DFT results

With r²SCAN+D3(BJ), we obtain for BiRhI$_6$ [C2, #5] (-0.75% uniaxial strain parallel to [100]) a minimum optical phonon frequency ω$_{min}$ at the Γ point (imaginary modes negative) of 19.26 cm-1.
With PBEsol, we obtain for BaPdInSi$_2$ [I4mm, #107] a density of states N(E) averaged over approximately E$_F$ ± 0.2 eV of 0.334 states/eV per atom, an arithmetic mean of the Voigt and Reuss shear moduli of 36.30 GPa, a Young's modulus E in the Hill approximation of 94.10 GPa, an elastic stiffness coefficient c$_{11}$ of 137.3 GPa, an elastic stiffness coefficient c$_{12}$ of 42.22 GPa and an elastic stiffness coefficient c$_{13}$ of 52.67 GPa.
With PET-OMat-S (machine-learned potential), we obtain for Ca$_2$YS$_3$ [P$\bar{3}$m1, #164] an elastic stiffness coefficient c$_{44}$ of 55.22 GPa, a polycrystalline Poisson's ratio ν (Hill average) of 0.231, a longitudinal acoustic velocity (polycrystalline average) of 6.226 km/s, a v$_t$ (polycrystal) of 3.683 km/s and a Θ$_D$ (elastic) of 431.0 K.
With PBEsol, we obtain for Na$_2$In$_2$OSe$_3$ [C2, #5] an atomic volume of 25 Å^3/atom.
Calculations on SrMg$_2$H$_6$ [P4/mmm, #123] (under 4 GPa) with N12 (remark: without LO-TO splitting) yield a top zone-centre optical mode of 1962 cm-1.
With HISS, we obtain for Rb$_2$PbSb$_2$ [Ibam, #72] (at the lattice parameters of Cs$_2$PbSb$_2$) a calculated lowest direct band-gap energy E$_{dir}$ of 1.099 eV.
Calculations on CoNiAgCu [Pmm2, #25] with r²SCAN (remark: without LO-TO splitting) yield a top zone-centre optical mode of 263 cm-1.
With PBEsol, we obtain for MgHg2S3 [Cc] (+1.2% uniaxial strain along [010]) (remark: without LO-TO splitting) a top zone-centre optical mode of 341 cm-1.
Calculations on PdAgC$_2$ [P6$_3$/mmc, #194] with r²SCAN+rVV10 yield a ΔE$_f$ of 1.7 eV atom⁻¹.
Calculations on Y$_2$C$_3$N$_6$ [C2/m, #12] (+2.4% biaxial (001) strain at constant perpendicular cell length) with AM05 yield a calculated bandgap of 2.5 eV.
With PET-OMAD-S (machine-learned potential), we obtain for Ag$_3$VTe$_4$ [P$\bar{4}$3m, #215] an atomic volume of 32 Å^3/atom.
Calculations on MgHgSe$_2$ [I$\bar{4}$2d, #122] with LDA yield an atomic volume of 27 Å^3/atom.
With r²SCAN, we obtain for Sr$_2$Ti$_2$SnO$_8$ [C2/m, #12] a highest zone-center phonon frequency of the computed cell of 677.8 cm-1.
With r²SCAN, we obtain for In$_3$Ga$_2$P$_4$Sb [R3m, #160] ((0001) biaxial strain, ε = +0.8%) a minimum optical phonon frequency ω$_{min}$ at the Γ point (imaginary modes negative) of 30.61 cm-1.
Calculations on SrSnSO$_6$ [P312, #149] with HSE06 yield a calculated bandgap of 4.8 eV.
With HSEsol, we obtain for Co$_2$CuAl [Fm$\bar{3}$m, #225] (at the lattice parameters of Rh$_2$CuAl) (remark: doubtful) a minimum optical phonon frequency ω$_{min}$ at the Γ point (imaginary modes negative) of 181.1 cm-1.